* gas-phase dissociative ionization e⁻ + Ti(OiPr)4 → Ti(OiPr)3⁺ + OiPr + 2 e⁻: r2SCAN-D4//ωB97X-D3(BJ) (remark: not checked against measurements) thermochemical threshold Eth(0 K) 10.26 eV
* O impurity at the bcc-Mo Σ13(431)[-111] STGB, most stable interstitial site, one solute atom per 1.01 nm²: r²SCAN (remark: this method missed its lab check) segregation energy relative to an interstitial site in bulk Mo (negative = favorable segregation) -2.27 eV
* the reactant complex of the gas-phase ligand exchange Ir(EtCp)(chd) + Al(CH3)3 → Ir(CH3)(chd) + Al(EtCp)(CH3)2, singlet; chd: 1,3-cyclohexadiene: ωB97X-D3(BJ) ΔS(298 K, 1 bar) relative to separated reactants -196.1 J/(mol K), length of the extra iridium-aluminum bond connecting the two reaction partners 3.02 Å, Ir-Al MBO (additional reactant–reactant bond) 0.14, Hirshfeld fragment charge (first reactant) 0.29 e
* OH adsorbed on Si-terminated IrSi(011) (axes b < a < c): optB88-vdW//rev-vdW-DF2 (remark: the same calculation in rev-vdW-DF2 missed its lab check) formation energy relative to H2O(g) and H2(g) -1.30 eV